First-principles data

Within r2SCAN, InTiTaO6 (P42nm) (temperature: 300, doping: 19) is found to have an n-type complexity factor Nv*K* at 300 K and n = 10¹⁹ cm⁻³ of 0.9, a peak σS² along the most favorable axis relative to σS² along the least favorable axis at equal n-type doping (300 K) of 1.8, a Fermi surface complexity factor at a hole concentration of 10¹⁹ cm⁻³ and 300 K of 0.90 and a best-to-worst-axis S²σ ratio at 300 K, at the hole concentration that maximizes the best-axis S²σ of 1.4.